Simulation summary

Task: estimate the LC-ωPBE-D3(BJ)/SMD//B3LYP-D4 result for the aqueous cleavage of the Si-H bond of Si(SiH3)(NH2)(OH)-H (a cluster model of silicon with nitrogen) by water (3 additional explicit water molecules, pure water, associative mechanism) (remark: this method missed its lab check; probably overstates the barrier, as another protonated group would leave first).
Answer: Gibbs energy barrier at 25 °C (largest rise from the reactants or any minimum reached first) 82.5 kJ/mol and log10 of the Eyring rate per bond in s⁻¹ (25 °C, in pure water) -1.7

Task: estimate the LC-ωPBE-D3(BJ)/SMD//B3LYP-D4 result for the aqueous cleavage of the Si-Si bond of Si(OSiH3)2(SiH3)-SiH3 (a cluster model of silicon under its native oxide) by water (alternative associative route rather than the lowest found, in neat water with 3 additional explicit waters) (remark: this method missed its lab check).
Answer: Gibbs energy barrier at 25 °C (largest rise from the reactants or any minimum reached first) 105.5 kJ/mol

Task: estimate the r2SCAN-D4/SMD//B3LYP-D4 result for the aqueous cleavage of the Si-O bond of Si(OH)2F-OSiH3 (a cluster model of SiO2) by OH⁻ (no further explicit waters, etchant at 1 mol/L, associative path) (remark: this method missed its lab check; with so few waters the separated reactants lie too high, so the etchant seems too reactive).
Answer: Gibbs energy barrier at 25 °C (largest rise from the reactants or any minimum reached first) 55.0 kJ/mol and log10 of the Eyring rate per bond in s⁻¹ (25 °C, 1 mol/L of etchant) 3.1

Q: What does LC-ωPBE-D3(BJ)/SMD//B3LYP-D4 give for the aqueous cleavage of the Si-O bond of Si(CH3)(OH)2-OSiH3 (a cluster model of a low-k organosilicate) by water (helped by NH4⁺) (associative pathway, 3 additional explicit waters, etchant concentration 1 mol/L) (remark: this method missed its lab check)?
A: The Gibbs energy barrier at 25 °C (largest rise from the reactants or any minimum reached first) is 110.3 kJ/mol and the log10 of the Eyring rate per bond in s⁻¹ (25 °C, 1 mol/L of etchant) is -6.5.

Task: estimate the PBE0-D3(BJ)/SMD//B3LYP-D4 result for aqueous-phase scission of the titanium–oxygen bond in TiF$_3$-OTi(OH)$_3$ (a molecular model for TiO$_2$) by the HF$_2$⁻ ion (pathway with the entering group first bound to the metal, at 1 M etchant with 3 more explicit waters) (remark: this method missed its lab check; the metal has fewer neighbors than in many solids, so may react far more easily than its film; the metal may hold too few waters; ωB97M-V's barriers on metals are below measured ones; forms with a further bridge, which can be much lower, were left out).
Answer: Gibbs energy barrier at 25 °C (largest rise from the reactants or any minimum reached first) 35.8 kJ/mol and log10 of the Eyring rate per bond in s⁻¹ (25 °C, 1 mol/L of etchant) 6.5

Task: estimate the LC-ωPBE-D3(BJ)/SMD//B3LYP-D4 result for the aqueous reaction in which F⁻ breaks the Ge-Ge bond of the Ge model cluster Ge(GeH$_3$)(OH)$_2$-GeH$_3$ (direct reaction in 1 M etchant without forming an adduct, 3 extra explicit solvent waters) (remark: this method missed its lab check; ωB97M-V's barriers for Ge and SiGe are far above those from measured etch rates).
Answer: Gibbs energy barrier at 25 °C (largest rise from the reactants or any minimum reached first) 131.3 kJ/mol and log10 of the Eyring rate per bond in s⁻¹ (25 °C, 1 mol/L of etchant) -10.2

Q: What does ωB97M-V/C-PCM//B3LYP-D4 give for strained SiO$_2$ etching by HF$_2$⁻(aq) (ring cluster SiF$_2$O(SiH$_2$O)$_2$, Si-O bond broken at SiF$_2$-O) (associative pathway, 3 additional explicit waters, etchant concentration 1 mol/L) (remark: this method missed its lab check)?
A: The Gibbs energy barrier at 25 °C (largest rise from the reactants or any minimum reached first) is 29.1 kJ/mol and the log10 of the Eyring rate per bond in s⁻¹ (25 °C, 1 mol/L of etchant) is 7.7.

Q: What does ωB97M-V/SMD//B3LYP-D4 give for aqueous-phase scission of the gallium–phosphorus bond in Ga(OH)$_2$(H$_2$O)-PH$_2$ (a molecular model for GaP) by the OH⁻ ion (3 further explicit waters, etchant at 1 mol/L, an alternative to the lowest path found, hydrolysis) (remark: this method missed its lab check; the metal has fewer neighbors than in many solids, so may react far more easily than its film; the metal may hold too few waters; ωB97M-V's barriers on metals are below measured ones)?
A: The Gibbs energy barrier at 25 °C (largest rise from the reactants or any minimum reached first) is 108.2 kJ/mol.

Task: estimate the PBE0-D3(BJ)/SMD//B3LYP-D4 result for the rupture of the silicon-silicon bond in SiH(OSiH$_3$)(SiH$_3$)-SiH$_3$ (a molecular model of native oxide on Si) on attack by the OH⁻ ion in water (associative pathway, 3 additional explicit waters, etchant concentration 1 mol/L) (remark: this method missed its lab check; rough, as its top isn't a saddle).
Answer: Gibbs energy barrier at 25 °C (largest rise from the reactants or any minimum reached first) 37.0 kJ/mol and log10 of the Eyring rate per bond in s⁻¹ (25 °C, 1 mol/L of etchant) 6.3

Task: estimate the r2SCAN-D4/SMD//B3LYP-D4 result for the aqueous cleavage of the Si-Si bond of Si(SiH3)F2-SiH3 (a cluster model of silicon) by acid hydrolysis with H3O⁺ (3 further explicit waters, etchant at 1 mol/L, direct path with no adduct) (remark: this method missed its lab check; probably too high, as the hydronium must stay beside the bond).
Answer: Gibbs energy barrier at 25 °C (largest rise from the reactants or any minimum reached first) 146.8 kJ/mol and log10 of the Eyring rate per bond in s⁻¹ (25 °C, 1 mol/L of etchant) -12.9

Q: What does ωB97M-V/C-PCM//B3LYP-D4 give for the aqueous cleavage of the Si-O bond of Si(CH3)2(CH2OC(O)(C(CH3)(=CH2)))-OCH3 by OH⁻ (associative pathway, 3 additional explicit waters, etchant concentration 1 mol/L) (remark: this method missed its lab check)?
A: The Gibbs energy barrier at 25 °C (largest rise from the reactants or any minimum reached first) is 54.5 kJ/mol and the log10 of the Eyring rate per bond in s⁻¹ (25 °C, 1 mol/L of etchant) is 3.2.

Task: estimate the LC-ωPBE-D3(BJ)/SMD//B3LYP-D4 result for the aqueous-phase hydrolysis of the Ti-O linkage by H$_3$O⁺ in the Ti(OH)$_3$-OTi(OH)$_3$ cluster representing TiO$_2$ (1 M etchant, +3 explicit H2O, hydrolytic cleavage) (remark: this method missed its lab check; the metal has fewer neighbors than in many solids, so may react far more easily than its film; the metal may hold too few waters; ωB97M-V's barriers on metals are below measured ones; forms with a further bridge, which can be much lower, were left out).
Answer: Gibbs energy barrier at 25 °C (largest rise from the reactants or any minimum reached first) 44.8 kJ/mol and log10 of the Eyring rate per bond in s⁻¹ (25 °C, 1 mol/L of etchant) 4.9

Q: What does ωB97M-V/SMD//B3LYP-D4 give for the aqueous cleavage of the Hf-N bond of Hf(NH2)3-NHHf(NH2)3 (a cluster model of a nitrogen-rich nitride of Hf) by HF2⁻ (pathway other than the lowest located, new ligand first coordinates at the metal center, 3 additional waters treated explicitly, 1 molar etchant) (remark: this method missed its lab check; the metal has fewer neighbors than in many solids, so may react far more easily than its film; the metal may hold too few waters; ωB97M-V's barriers on metals are below measured ones; forms with a further bridge, which can be much lower, were left out)?
A: The Gibbs energy barrier at 25 °C (largest rise from the reactants or any minimum reached first) is 48.6 kJ/mol.

Task: estimate the r2SCAN-D4/SMD//B3LYP-D4 result for the aqueous cleavage of the Hf-O bond of Hf(OH)3-OHf(OH)3 (a cluster model of HfO2) by HCl (3 further explicit waters, etchant at 1 mol/L, its parts already together, a path on which the metal first binds the new group) (remark: this method missed its lab check; the metal has fewer neighbors than in many solids, so may react far more easily than its film; the metal may hold too few waters; ωB97M-V's barriers on metals are below measured ones; forms with a further bridge, which can be much lower, were left out).
Answer: Gibbs energy barrier at 25 °C (largest rise from the reactants or any minimum reached first) 49.6 kJ/mol and log10 of the Eyring rate per bond in s⁻¹ (25 °C, 1 mol/L of preassociated etchant) 4.1

Task: estimate the PBE0-D3(BJ)/SMD//B3LYP-D4 result for Si-N bond breaking by HF(aq) plus H$_3$O⁺(aq) in SiCN modeled as a Si(NH$_2$)$_3$-NHCH$_3$ cluster (3 additional explicit water molecules, 1 M preassociated etchant, associative pathway) (remark: this method missed its lab check; probably overstates the barrier, as another protonated group would leave first; ωB97M-V's Si-N barriers are far below those from measured etch rates).
Answer: Gibbs energy barrier at 25 °C (largest rise from the reactants or any minimum reached first) 44.9 kJ/mol and log10 of the Eyring rate per bond in s⁻¹ (25 °C, 1 mol/L of preassociated etchant) 4.9

Q: What does LC-ωPBE-D3(BJ)/SMD//B3LYP-D4 give for the aqueous cleavage of the Si-Si bond of SiH(OH)-SiH2 in the ring SiH(OH)(SiH2)4 (a cluster model of amorphous silicon) by HF2⁻ (associative pathway, 3 additional explicit waters, etchant concentration 1 mol/L) (remark: this method missed its lab check)?
A: The Gibbs energy barrier at 25 °C (largest rise from the reactants or any minimum reached first) is 71.2 kJ/mol and the log10 of the Eyring rate per bond in s⁻¹ (25 °C, 1 mol/L of etchant) is 0.3.

Task: estimate the LC-ωPBE-D3(BJ)/SMD//B3LYP-D4 result for the aqueous cleavage of the Si-C bond of Si(OH)3-CH2Cl (a cluster model of a low-k film, as made or after a plasma) by HF2⁻ (associative pathway, 3 additional explicit waters, etchant concentration 1 mol/L) (remark: this method missed its lab check).
Answer: Gibbs energy barrier at 25 °C (largest rise from the reactants or any minimum reached first) 148.4 kJ/mol and log10 of the Eyring rate per bond in s⁻¹ (25 °C, 1 mol/L of etchant) -13.2

Q: What does r2SCAN-D4/SMD//B3LYP-D4 give for Si-O bond breaking by HF(aq) plus H$_3$O⁺(aq) in SiO$_2$ modeled as a Si(OSiH$_3$)$_2$Cl-OSiH$_3$ cluster (3 additional explicit water molecules, 1 M preassociated etchant, associative pathway) (remark: this method missed its lab check)?
A: The Gibbs energy barrier at 25 °C (largest rise from the reactants or any minimum reached first) is 72.5 kJ/mol and the log10 of the Eyring rate per bond in s⁻¹ (25 °C, 1 mol/L of preassociated etchant) is 0.1.

Task: estimate the ωB97M-V/SMD//B3LYP-D4 result for the Si(NH$_2$)$_2$(OH)-NHSiH$_3$ + NH$_4$⁺/HF$_2$⁻ reaction in water (Si–N cleavage, silicon nitride cluster model) (3 additional explicit water molecules, 1 M preassociated etchant, associative pathway) (remark: this method missed its lab check; probably overstates the barrier, as another protonated group would leave first; ωB97M-V's Si-N barriers are far below those from measured etch rates).
Answer: Gibbs energy barrier at 25 °C (largest rise from the reactants or any minimum reached first) 41.1 kJ/mol and log10 of the Eyring rate per bond in s⁻¹ (25 °C, 1 mol/L of preassociated etchant) 5.6

Q: What does LC-ωPBE-D3(BJ)/SMD//B3LYP-D4 give for the aqueous cleavage of the Si-O bond of Si(NH2)2(OH)-OSiH3 (a cluster model of silicon oxynitride) by HF with H3O⁺ (3 further explicit waters, etchant at 1 mol/L, its parts already together, associative path) (remark: this method missed its lab check; probably overstates the barrier, as another protonated group would leave first)?
A: The Gibbs energy barrier at 25 °C (largest rise from the reactants or any minimum reached first) is 41.6 kJ/mol and the log10 of the Eyring rate per bond in s⁻¹ (25 °C, 1 mol/L of preassociated etchant) is 5.5.

Q: What does PBE0-D3(BJ)/SMD//B3LYP-D4 give for attack by H$_2$O$_2$, with retention of its O–O bond, that ruptures the Si–O bond of a Si(OH)$_3$-OSiH$_3$ cluster representing SiO$_2$ in aqueous medium (explicit solvation by 3 further H2O, 1 mol dm⁻³ etchant, associative mechanism as an alternative to the lowest route found) (remark: this method missed its lab check)?
A: The Gibbs energy barrier at 25 °C (largest rise from the reactants or any minimum reached first) is 96.3 kJ/mol.

Q: What does ωB97M-V/C-PCM//B3LYP-D4 give for the aqueous cleavage of the Si-Si bond of Si(OSiH3)(SiH3)2-SiH3 (a cluster model of silicon under its native oxide) by HF (3 further explicit waters, etchant at 1 mol/L, associative path) (remark: this method missed its lab check)?
A: The Gibbs energy barrier at 25 °C (largest rise from the reactants or any minimum reached first) is 109.3 kJ/mol and the log10 of the Eyring rate per bond in s⁻¹ (25 °C, 1 mol/L of etchant) is -6.4.

Task: estimate the PBE0-D3(BJ)/SMD//B3LYP-D4 result for HF-induced splitting of Si(OSiH$_3$)(OH)$_2$-OSiH$_3$ (SiO$_2$ model cluster) at its Si–O bond under aqueous conditions (associative pathway, 6 additional explicit waters, etchant concentration 1 mol/L) (remark: this method missed its lab check).
Answer: Gibbs energy barrier at 25 °C (largest rise from the reactants or any minimum reached first) 61.7 kJ/mol and log10 of the Eyring rate per bond in s⁻¹ (25 °C, 1 mol/L of etchant) 2.0

Q: What does ωB97M-V/SMD//B3LYP-D4 give for the aqueous-phase attack of the HF$_2$⁻ ion that cleaves the Si–N bond of Si(NHSiH$_3$)F$_2$-NHSiH$_3$ (a cluster representing silicon nitride) (associative pathway, 3 additional explicit waters, etchant concentration 1 mol/L) (remark: this method missed its lab check; ωB97M-V's Si-N barriers are far below those from measured etch rates)?
A: The Gibbs energy barrier at 25 °C (largest rise from the reactants or any minimum reached first) is 28.7 kJ/mol, the log10 of the Eyring rate per bond in s⁻¹ (25 °C, 1 mol/L of etchant) is 7.8 and the log10 of the second-order Eyring rate constant per bond in L mol⁻¹ s⁻¹ (25 °C, dilute limit) is 7.8.